Computed values

With LDA, we obtain for Hg substituting for Al in Ti3ZnAl (C2/c) (1 in 6) (remark: doubtful: it includes the strain energy of another functional's geometry) a ΔE$_{sub}$ of 0.11 eV.
Calculations on an iron-on-ruthenium substitution in Sc$_4$RuPd$_3$ (P4/mmm) (1 of 4 replaced) with MACE-MPA-0 (machine-learned potential) yield a ΔE$_{sub}$ of 1.25 eV.
Calculations on a scandium-on-germanium substitution in GeSe$_2$ (I$\bar{4}$2d) (1 of 10 replaced) with PBEsol yield a ΔE$_{sub}$ of -1.60 eV.
With HSE06, we obtain for a zinc-on-gold substitution (site 1 of 3) in Y$_4$Au$_3$Al (Pmm2) (1 of 12 replaced) (remark: doubtful: it includes the strain energy of another functional's geometry) a ΔE$_{sub}$ of 1.04 eV.
With PBEsol, we obtain for a sulfur-on-phosphorus substitution (site 1 of 2) in Y$_5$HfP$_6$ (C2/m) (1 of 18 replaced) a ΔE$_{sub}$ of -1.22 eV.
Calculations on a cadmium-on-silver substitution in Pd$_2$Au$_5$Ag (Pbam) (1 of 4 replaced) with r2SCAN yield a ΔE$_{sub}$ of -0.78 eV.
Calculations on a lead-on-tin substitution in Y$_6$NiSn$_2$ (P$\bar{6}$2m) (1 of 6 replaced) with TM (remark: doubtful: it includes the strain energy of another functional's geometry) yield a ΔE$_{sub}$ of 0.60 eV.
Calculations on an oxygen-on-carbon substitution in MAX-phase Ta$_2$GaC (1 of 8 replaced) with MS-B86bl (remark: doubtful: it includes the strain energy of another functional's geometry) yield a ΔE$_{sub}$ of 0.11 eV.